Computed values

With RPBE//r²SCAN+rVV10, we obtain for the reaction O-H* + O-Hf(NEtMe)3* → (O)2Hf(NEtMe)2* + HNEtMe (later ligand exchange; following O-H* + Hf(NEtMe)4 → O-Hf(NEtMe)3* + HNEtMe; the grafted Hf is bonded to two O of the surface) on hydroxylated m-HfO2(-111), OH_t = 2.3 nm⁻² and OH_br = 2.3 nm⁻² (t = terminal, br = bridging) (1.31 nm² surface cell) (remark: not checked against measurements) a ΔE_rxn (separated products) of 0.11 eV, a ΔEr at the best site identified, products at infinite separation of -0.52 eV, an energy of reaction to the adsorbed products (desorption not included) of 0.30 eV and a product desorption energy of -0.19 eV.

With LDA on r²SCAN+rVV10 geometries, we obtain for a shorted capacitor of polar (Pca21) ZrO2 (001) between Pd(111) electrodes (8 cation planes thick, fcc Pd strained to fit the film, abrupt single-domain model, polarization counted from cubic fluorite) (remark: the same calculation in r2SCAN+rVV10 missed its lab check; the electrode is strained by up to 5.9%; includes any change in the interface's bonding) an electron barrier with polarization pointing away from the electrode minus that with it pointing toward the electrode of -0.31 eV.

Calculations on gaseous Pt(PF3) (name: (trifluorophosphine)platinum) with ωB97M-V//ωB97X-D3(BJ) (remark: not checked against measurements; unsure, as CCSD(T) disagrees) yield a first vertical ionization energy of 8.84 eV and an IE_ad of 8.50 eV.

Calculations on the gas-phase reaction CrCp(CO)2(NO) → Cr(CO)2(NO) + Cp with a collision-limit estimate on ωB97M(2)//PBE0-D3(BJ) (remark: not checked against measurements; the functionals disagree widely; far from the other functionals) yield an upper bound on log10(k∞/s⁻¹) at 200 °C of -49.3, an upper bound on log10(k∞/s⁻¹) at 300 °C of -36.8 and an upper bound on log10(k∞/s⁻¹) at 400 °C of -28.0.

With DD-PBE0, we obtain for a single H2O inserted as an intact molecule or an OH pair into an a-InGaZnO4 model cooled at 3 K/ps (at a site beside a void where it rests at charge 0 as two hydroxyls, with O bonded to Zn at 1.94 Å, Zn at 2.10 Å, In at 2.24 Å, and O bonded to Zn at 2.13 Å, In at 2.23 Å, In at 2.26 Å) (remark: a learned potential made the glass; not checked against measurements, and a related check on crystals missed; one site in one model) an energy difference ΔE (two hydroxyls minus intact molecule) of -0.59 eV.

With HSE06 on r²SCAN geometries, we obtain for an O atom (bonded to 1 Ga and 2 Zn; 3.83 Å from the defect) at an O vacancy holding two H (charge +2; as one H on metal and a hydroxyl; the missing O was bonded to 2 Ga and 1 Zn; nearest metals Ga at 1.4 Å, Zn at 1.9 Å, Ga at 2.3 Å, Zn at 3.6 Å and Zn at 3.6 Å) in Ga-Zn-O in the amorphous phase (Ga:Zn at. ratio 1:5) (remark: such values missed their lab check; a learned potential made the glass; includes a lasting rearrangement of the glass) an oxygen-17 quadrupolar coupling C_Q of 5.27 MHz.

Calculations on an S atom (in SH; bonded to H, and to 2 Ta of the surface) of reacted H2S (split into SH (on Ta) and H (on Ta)) on bare cubic TaN(100), distorted (coverage 0.65 per nm²) with r²SCAN ΔSCF on r²SCAN+rVV10 geometries (remark: its lab check passed, but had no case like this; the thin slab distorts; the surface is metastable, as it has a lower form; the slab is probably too thin, so it may be 0.4 eV off; other products may be lower) yield a S 2p3/2 core-electron binding energy (CEBE) from EF on a scale anchored to one measured line of 162.60 eV.

Calculations on gaseous C7H8NO (SMILES COc1ccc([NH])cc1) with ωB97M-V//ωB97X-D3(BJ) (remark: not checked against measurements) yield an adiabatic electron affinity EA_ad of 1.33 eV.

Calculations on tetragonal ZrO2 in P42/nmc with Al at 6.25% and Gd at 6.25% of the cation sites and O vacancies at 3.12% of the O sites for charge neutrality (fully relaxed, single Zr28Al2Gd2O62 SQS) with r²SCAN+rVV10 (remark: this method missed its lab check; a more distorted form of the stress-free polar phase is lower) yield a relative energy with respect to the ferroelectric Pca2_1 phase of -63.0 meV per formula unit.

Calculations on the gas-phase DEA pathway of TeO(OH) with TeO⁻ as the ionic fragment and OH as the neutral fragment with PBE0-D3(BJ)//ωB97X-D3(BJ) (remark: not checked against measurements) yield a 0 K thermochemical threshold energy of 0.98 eV.

With PBE0-D3(BJ)//ωB97X-D3(BJ), we obtain for the gas-phase dissociative electron attachment e⁻ + ZrCpH2 → ZrCpH⁻ + H (remark: not checked against measurements; a ground state's spin is unsure) a 0 K thermochemical threshold energy of 2.20 eV.

Calculations on an O atom (bonded to 3 In at 2.03 to 2.12 Å) in amorphous In-Ga-Zn-O (In:Ga:Zn = 4:1:1) (undefected host, quenched structure no. 4) with HSE06 on r²SCAN geometries (remark: such values missed their lab check; a learned potential made the glass) yield an oxygen-17 quadrupolar coupling C_Q of 4.54 MHz.

With r²SCAN-D4//ωB97X-D3(BJ), we obtain for the gas-phase ion-pair dissociation e⁻ + LaH2(NH2) → LaH(NH2)⁺ + H⁻ + e⁻ (remark: not checked against measurements) a 0 K thermochemical threshold energy of 7.36 eV.

Calculations on the third transition state in the aqueous cleavage of the Si-O bond of Si(OH)3-OSn(OH)3 (a cluster model of a silicate of Sn) by F⁻ (3 further explicit waters, etchant at 1 mol/L, associative path; at this point: Si-O breaks) with B3LYP-D4/C-PCM yield a Si-O bond distance (bond to the leaving group) of 2.241 Å and a magnitude of the imaginary vibrational frequency of 152 cm^-1.

With transition-state theory on r²SCAN+rVV10, we obtain for a single Ir atom adsorbed on clean GaN(10-10) (remark: this method missed its lab check on barriers; assumes that the spin changes freely along the path) an adatom hop rate per path along the easy diffusion direction at 25 °C of 0.0069 s⁻¹, an adatom hop rate per path along the easy diffusion direction at 100 °C of 6.5 s⁻¹, an adatom hop rate per path along the easy diffusion direction at 250 °C of 16000 s⁻¹ and an adatom hop rate per path along the easy diffusion direction at 400 °C of 1.2e+06 s⁻¹.

With ωB97X-D3(BJ), we obtain for the reactant complex of the gas-phase reaction Al(CH3)3 + SiH(NH2)3 → AlH(CH3)2 + Si(CH3)(NH2)3 (singlet; second reactant: a molecular model of a hydride on nitride; surface modeled: silicon nitride) a Si–C separation for the bond created by the reaction of 3.50 Å and a silicon-carbon bond order from Mayer analysis for the bond that the reaction forms of 0.03.

With r²SCAN+rVV10, we obtain for a surface N atom (bonded to 4 Al; 2.5 Å below the surface's top heavy atom; one of 6 alike) of AlN(10-10), with one F on each top Al and one H on each top N a minimum bond distance r_min(N–Al) of 1.88 Å and a longest N–Al bond length of 1.89 Å.

Calculations on the reaction tmeda* → CH3N(CH2)CH2CH2N(CH3)CH3* + H* on Si-terminated CoSi2(111) (tmeda: tetramethylethylenediamine) with harmonic transition-state theory on r²SCAN+rVV10//rev-vdW-DF2 (remark: the same calculation in rev-vdW-DF2 missed its lab check on barriers) yield a log10 of the rate constant of the forward reaction in s⁻¹ at 200 °C of 2.9, a log10 of the rate constant of the forward reaction in s⁻¹ at 300 °C of 4.6, a log10 of the rate constant of the forward reaction in s⁻¹ at 400 °C of 5.7, a log10 of the reverse reaction rate per site in s⁻¹ at unit coverages and 300 °C of 4.8 and a log10 γ at 300 °C, γ = reaction probability per gas-surface collision of 0.0.

Calculations on V_O near the a-HfO2/a-InGaZnO4 interface (1.9 Å into the amorphous HfO2 from interface 1, total charge +2, reaction: H in the O vacancy + H on a nearby anion → the vacancy + H2) with HISS + transition-state theory with a kT/h prefactor (remark: one path at one site in one model; not checked against measurements) yield a log10 of the reverse-reaction rate per second with zero-point vibrational energy correction, 125 °C of 6.9 and a log10 of the reverse-reaction rate per second with zero-point vibrational energy correction, 400 °C of 9.6.

Calculations on the gas-phase dissociative electron attachment e⁻ + Co(allyl) → Co⁻ + allyl with PBE0-D3(BJ)//ωB97X-D3(BJ) (remark: not checked against measurements) yield a 0 K thermochemical threshold energy of 0.86 eV.

With r²SCAN, we obtain for Y on Si's site in zinc-blende SiGe (space group F-43m) (an ordered alloy, net spin 1 μB at charge 0 and 0 μB at charge -1) (remark: from an extrapolated curve; such barriers missed their lab check, and real ones can be far lower) a classical h⁺ capture barrier (CCD curve crossing, q_initial = -1) of 0.01 eV.

Calculations on Mg-doped wurtzite ZnO with Mg on 50% of cation sites (film orientation (0001), 0% biaxial strain, single quasi-random Zn24Mg24O48 supercell, lowest unconstrained path located for switching 48 formula units) with r²SCAN (remark: not checked against measurements) yield a ΔEsw (switching barrier) of 54.0 meV per formula unit.

Calculations on the reaction CH3C(C)CHC(CH2)CH3* → CH3C(C)CHC(CH)CH3* + H* on Ru(0001) with r²SCAN+rVV10//rev-vdW-DF2 (remark: not checked against measurements) yield a reaction energy relative to isolated adsorbed species, without coadsorbate interactions of -0.60 eV.

With r²SCAN-D4//ωB97X-D3(BJ), we obtain for the gas-phase ion-pair formation e⁻ + Ru(allyl)2 → Ru(allyl)⁺ + allyl⁻ + e⁻ (remark: not checked against measurements; a ground state's spin is unsure) a 0 K thermochemical threshold energy of 9.33 eV.